According to DFT (PBEsol), Al3BN4 (Cm) (remark: doubtful: the cell and its end members may not have kept one structure) has a mixing enthalpy with respect to P63mc BN and P63mc AlN of 233.4 meV/atom.
According to DFT (PBE), the (10-10) surface of Hf2S (P63/mmc) (8.8 Å film) has a surface energy per unit area of 2.0 J/m^2.
At the DFT (PBE) level, an I-for-Te substitution (ITe) (next to 1 Bi and 2 Sb) in a sheet of Bi2Sb2SeTe5 (10% I) shows a geometric thickness (center to center of the outermost atoms) of 7.543 Å, an average distance from the impurity site to the 3 nearest atoms of 3.259 Å and an areal strain based on area per atom of 2.606 %.
At the PET-MAD-S 1.6+D3(BJ) (machine-learned potential) level, Hf2S8SnTi (Cm) shows an atomic volume of 22 Å³ per atom.
At the DFT (LDA) level, NbVC (P3m1) shows a mean density of states in a window of roughly ±0.2 eV centred on E_F of 0.613 states/eV per atom and a ⟨v_F⟩ of 2.380 10⁵ m/s.
According to SevenNet-l3i5 (machine-learned potential), Mg2Li3NiIn2 (P-4m2) has a polycrystalline shear wave velocity of 1.993 km s⁻¹ and a Debye temperature (elastic) of 256.1 K.
At the DFT (PBE) level, a (001)-oriented surface of baddeleyite-type NOTa (5.2 Å film) shows a surface energy per unit area of 1.4 J/m^2.
According to DFT (PBEsol), a (11-20)-oriented surface of O2Ti (P6222) (9.5 Å film) has a valence band maximum below the vacuum level of 7.3 eV. As measured, O2Ti (anatase, I41/amd) has an ionisation energy of 7.3 eV (valence band maximum relative to vacuum).